Relaxed structures from a DFT study of B on Mg's site in MgO (Fm-3m)

They can include metastable forms, forms that only their symmetry keeps from distorting, and reference structures, such as a clean host or a free molecule. Many lattices were held, and may come from another functional. Learned potentials proposed many of the starting structures, and made any amorphous part.

A supercell with the defect (1 B, 38 Mg and 39 O atoms, charge -1), relaxed in r2SCAN:
78
Lattice="-6.3057 4.2038 -6.3057 4.2038 6.3057 -6.3057 6.3057 -4.2038 -6.3057" pbc="T T T"
Mg 2.104 4.226 -14.734
O 4.199 4.183 -14.687
Mg 6.305 4.181 -14.688
O 2.081 6.317 -14.695
Mg 4.192 6.31 -14.644
O 4.16 2.074 -12.611
Mg 6.276 2.101 -12.611
O 8.237 2.105 -12.611
Mg 2.069 2.223 -12.611
O 0.028 2.317 -12.611
O 2.128 4.245 -12.611
Mg 4.204 4.199 -12.611
O 6.281 4.209 -12.611
Mg 0.003 4.259 -12.611
O 0.015 6.274 -12.611
Mg 2.094 6.311 -12.611
Mg -0.035 8.288 -12.611
Mg 8.482 2.106 -10.577
Mg 4.193 6.31 -10.578
Mg -2.094 8.455 -10.553
O 4.166 -0.009 -10.524
Mg 6.318 0.009 -10.517
O 8.425 0.009 -10.516
O -2.091 2.096 -10.511
Mg 0.01 2.057 -10.548
O 2.099 2.096 -10.509
Mg 4.189 2.1 -10.499
O 6.28 2.1 -10.505
Mg -2.08 4.188 -10.52
O 0.007 4.218 -10.478
Mg 2.104 4.226 -10.489
O 4.199 4.183 -10.535
Mg 6.305 4.181 -10.535
O -2.105 6.28 -10.49
Mg -0.005 6.301 -10.479
O 2.082 6.317 -10.527
O 0 8.416 -10.509
Mg 2.07 -0.002 -10.377
O 0.024 0.002 -10.281
Mg -4.235 4.202 -8.539
O 4.215 -2.108 -8.406
Mg 6.315 -2.147 -8.369
O 2.129 -0.008 -8.359
Mg 4.225 -0.016 -8.397
O 6.313 0.015 -8.439
Mg -2.099 2.096 -8.415
O 0 2.13 -8.379
Mg 2.106 2.119 -8.382
O 4.201 2.076 -8.426
Mg 6.301 2.097 -8.437
O -2.139 4.195 -8.393
Mg 0.012 4.213 -8.4
O 2.119 4.213 -8.4
O 6.306 4.212 -8.408
Mg 4.212 4.251 -8.364
O -4.207 6.299 -8.408
Mg -2.117 6.304 -8.418
O -0.025 6.304 -8.412
Mg 2.177 6.31 -8.339
Mg 4.282 -2.171 -6.306
O -0.009 0.013 -6.305
Mg 2.123 -0.015 -6.305
O 4.206 -0.002 -6.306
Mg 4.185 2.038 -6.306
O -2.139 2.115 -6.305
Mg 0.014 2.128 -6.306
O 2.087 2.09 -6.306
O 4.229 3.982 -6.306
B -5.606 4.203 -6.305
O -4.256 4.203 -6.306
Mg -2.059 4.195 -6.306
O -0.02 4.199 -6.305
Mg 2.182 4.279 -6.306
O 2.129 -0.008 -4.252
Mg -2.1 2.096 -4.196
O 0 2.13 -4.232
Mg 2.107 2.119 -4.229
O 0.024 0.002 -2.329

A supercell with the defect (1 B, 38 Mg and 39 O atoms, charge -1), relaxed in HSE06:
78
Lattice="-6.3057 4.2038 -6.3057 4.2038 6.3057 -6.3057 6.3057 -4.2038 -6.3057" pbc="T T T"
Mg 2.105 4.227 -14.734
O 4.199 4.182 -14.687
Mg 6.306 4.18 -14.687
O 2.082 6.317 -14.695
Mg 4.193 6.31 -14.644
O 4.158 2.071 -12.611
Mg 6.274 2.101 -12.611
O 8.231 2.106 -12.611
Mg 2.069 2.225 -12.611
O 0.032 2.317 -12.611
O 2.129 4.246 -12.611
Mg 4.204 4.2 -12.611
O 6.28 4.21 -12.611
Mg 0.004 4.258 -12.611
O 0.016 6.273 -12.611
Mg 2.094 6.311 -12.611
Mg -0.035 8.285 -12.611
Mg 8.486 2.106 -10.579
Mg 4.193 6.31 -10.578
Mg -2.092 8.455 -10.552
O 4.164 -0.01 -10.527
Mg 6.319 0.009 -10.518
O 8.427 0.01 -10.517
O -2.09 2.096 -10.511
Mg 0.011 2.057 -10.547
O 2.1 2.096 -10.509
Mg 4.188 2.1 -10.499
O 6.279 2.1 -10.505
Mg -2.079 4.188 -10.52
O 0.008 4.218 -10.476
Mg 2.105 4.227 -10.488
O 4.199 4.182 -10.536
Mg 6.306 4.18 -10.536
O -2.104 6.279 -10.49
Mg -0.004 6.3 -10.478
O 2.082 6.317 -10.527
O 0.001 8.416 -10.508
Mg 2.07 -0.002 -10.374
O 0.027 0.003 -10.281
Mg -4.236 4.202 -8.542
O 4.216 -2.108 -8.406
Mg 6.317 -2.147 -8.369
O 2.13 -0.008 -8.358
Mg 4.226 -0.016 -8.396
O 6.314 0.015 -8.441
Mg -2.099 2.096 -8.415
O 0.001 2.131 -8.378
Mg 2.108 2.119 -8.381
O 4.202 2.075 -8.427
Mg 6.301 2.097 -8.439
O -2.141 4.194 -8.39
Mg 0.014 4.213 -8.399
O 2.121 4.214 -8.4
O 6.306 4.212 -8.408
Mg 4.214 4.251 -8.365
O -4.206 6.3 -8.408
Mg -2.117 6.303 -8.418
O -0.027 6.303 -8.412
Mg 2.18 6.31 -8.337
Mg 4.286 -2.173 -6.306
O -0.009 0.015 -6.306
Mg 2.124 -0.015 -6.306
O 4.207 -0.003 -6.306
Mg 4.186 2.038 -6.306
O -2.142 2.117 -6.305
Mg 0.016 2.129 -6.306
O 2.088 2.09 -6.306
O 4.232 3.982 -6.306
B -5.628 4.201 -6.306
O -4.286 4.203 -6.305
Mg -2.056 4.194 -6.305
O -0.02 4.199 -6.305
Mg 2.186 4.282 -6.305
O 2.13 -0.008 -4.253
Mg -2.099 2.096 -4.196
O 0.001 2.131 -4.233
Mg 2.108 2.119 -4.23
O 0.027 0.002 -2.33

A supercell with the defect (1 B, 38 Mg and 39 O atoms, charge -1), relaxed in PBEsol:
78
Lattice="-6.3057 4.2038 -6.3057 4.2038 6.3057 -6.3057 6.3057 -4.2038 -6.3057" pbc="T T T"
Mg 2.106 4.225 -14.733
O 4.201 4.185 -14.69
Mg 6.308 4.182 -14.69
O 2.086 6.316 -14.699
O 4.159 2.072 -12.611
Mg 6.269 2.101 -12.611
O 8.227 2.105 -12.611
Mg 2.072 2.21 -12.611
O 0.034 2.3 -12.611
O 2.129 4.244 -12.611
Mg 4.205 4.201 -12.611
O 6.281 4.211 -12.611
Mg 0.007 4.255 -12.611
O 0.016 6.276 -12.611
Mg 2.096 6.312 -12.611
Mg -0.032 8.301 -12.611
Mg 8.482 2.105 -10.581
Mg -2.091 8.453 -10.551
O 4.167 -0.009 -10.527
Mg 6.319 0.009 -10.518
O 8.426 0.009 -10.516
O -2.09 2.097 -10.511
Mg 0.012 2.059 -10.546
O 2.103 2.097 -10.509
Mg 4.191 2.1 -10.498
O 6.281 2.1 -10.503
Mg -2.08 4.188 -10.519
O 0.008 4.216 -10.48
Mg 2.106 4.225 -10.489
O 4.201 4.185 -10.532
Mg 6.308 4.182 -10.532
O -2.102 6.282 -10.493
Mg -0.002 6.302 -10.482
O 2.086 6.316 -10.524
O 0.004 8.416 -10.509
Mg 2.073 -0.002 -10.391
O 0.03 0.002 -10.298
Mg -4.233 4.202 -8.526
O 4.216 -2.107 -8.406
Mg 6.318 -2.145 -8.37
O 2.13 -0.007 -8.362
Mg 4.226 -0.016 -8.397
O 6.314 0.012 -8.437
Mg -2.098 2.095 -8.416
O 0.002 2.128 -8.382
Mg 2.108 2.118 -8.384
O 4.203 2.078 -8.424
Mg 6.303 2.098 -8.435
O -2.139 4.195 -8.39
Mg 0.014 4.213 -8.399
O 2.12 4.213 -8.401
Mg 4.215 4.249 -8.366
O 6.31 4.212 -8.408
O -4.203 6.3 -8.408
Mg -2.115 6.304 -8.419
O -0.025 6.304 -8.413
Mg -0.007 0.004 -8.343
Mg 2.176 6.309 -8.336
Mg 4.281 -2.174 -6.306
O -0.007 0.015 -6.305
Mg 2.124 -0.014 -6.305
O 4.21 -0.006 -6.306
Mg 4.19 2.04 -6.305
O -2.139 2.117 -6.305
Mg 0.015 2.128 -6.306
O 2.09 2.093 -6.305
O 4.235 3.998 -6.306
B -5.686 4.203 -6.305
O -4.308 4.204 -6.305
Mg -2.061 4.194 -6.306
O -0.019 4.198 -6.305
Mg 2.181 4.282 -6.306
Mg -0.007 0.004 -4.268
O 2.13 -0.007 -4.249
Mg -2.097 2.095 -4.195
O 0.002 2.128 -4.229
Mg 2.108 2.118 -4.227
O 0.03 0.002 -2.313

A supercell with the defect (1 B, 38 Mg and 39 O atoms, charge -1), relaxed in RPBE:
78
Lattice="-6.3057 4.2038 -6.3057 4.2038 6.3057 -6.3057 6.3057 -4.2038 -6.3057" pbc="T T T"
Mg 2.106 4.224 -14.732
O 4.202 4.185 -14.692
Mg 6.309 4.184 -14.692
O 2.086 6.316 -14.7
O 4.16 2.072 -12.611
Mg 6.272 2.102 -12.611
O 8.236 2.105 -12.611
Mg 2.071 2.205 -12.611
O 0.031 2.296 -12.611
O 2.129 4.243 -12.611
Mg 4.205 4.2 -12.611
O 6.283 4.211 -12.611
Mg 0.006 4.253 -12.611
O 0.016 6.277 -12.611
Mg 2.097 6.313 -12.611
Mg -0.033 8.306 -12.611
Mg 8.481 2.105 -10.58
Mg -2.092 8.454 -10.552
O 4.168 -0.008 -10.528
Mg 6.32 0.009 -10.517
O 8.425 0.008 -10.515
O -2.091 2.097 -10.51
Mg 0.01 2.058 -10.548
O 2.103 2.096 -10.51
Mg 4.192 2.101 -10.498
O 6.284 2.1 -10.503
Mg -2.08 4.188 -10.518
O 0.008 4.214 -10.481
Mg 2.106 4.224 -10.49
O 4.202 4.185 -10.53
Mg 6.309 4.183 -10.53
O -2.102 6.283 -10.493
Mg -0.002 6.303 -10.483
O 2.086 6.316 -10.522
O 0.004 8.416 -10.51
Mg 2.073 -0.001 -10.397
O 0.028 0.002 -10.303
Mg -4.233 4.203 -8.52
O 4.215 -2.107 -8.407
Mg 6.316 -2.146 -8.369
O 2.129 -0.006 -8.364
Mg 4.225 -0.016 -8.398
O 6.314 0.01 -8.436
Mg -2.097 2.095 -8.417
O 0.001 2.127 -8.384
Mg 2.108 2.117 -8.386
O 4.204 2.08 -8.424
Mg 6.304 2.099 -8.433
O -2.138 4.196 -8.389
Mg 0.014 4.213 -8.4
O 2.119 4.212 -8.401
Mg 4.214 4.25 -8.364
O 6.31 4.213 -8.407
O -4.203 6.3 -8.407
Mg -2.113 6.305 -8.419
O -0.022 6.304 -8.413
Mg -0.006 0.004 -8.345
Mg 2.175 6.309 -8.336
Mg 4.28 -2.174 -6.305
O -0.006 0.015 -6.305
Mg 2.123 -0.013 -6.305
O 4.209 -0.007 -6.305
Mg 4.19 2.041 -6.305
O -2.137 2.118 -6.305
Mg 0.015 2.127 -6.306
O 2.09 2.094 -6.305
O 4.233 4.002 -6.306
B -5.692 4.203 -6.305
O -4.304 4.204 -6.305
Mg -2.062 4.195 -6.306
O -0.016 4.198 -6.306
Mg 2.18 4.28 -6.306
Mg -0.006 0.004 -4.266
O 2.129 -0.006 -4.247
Mg -2.097 2.095 -4.194
O 0.002 2.127 -4.227
Mg 2.108 2.117 -4.225
O 0.028 0.002 -2.308
